First-principles data

compound, case, functional, net spin on the atom (in its Voronoi cell) [electrons]
silicon-I, "boron-iron pair (B_Si–Fe_i), charge +1, spin 2, about Cs symmetry, nucleus: Si with 1 B at 2.17 Å, 3 Si at 2.37 to 2.47 Å and 1 Fe at 2.54 Å, 2.54 Å from the atom with the most spin, mean of 2 alike", DD-PBE0 on HSE06 geometries, 0.043